MoP$_3$TaW in #146 was studied in r2SCAN+D3(BJ)-ATM, where its DOS near E$_F$ (about ±0.2 eV) equals 0.471 states/eV per atom.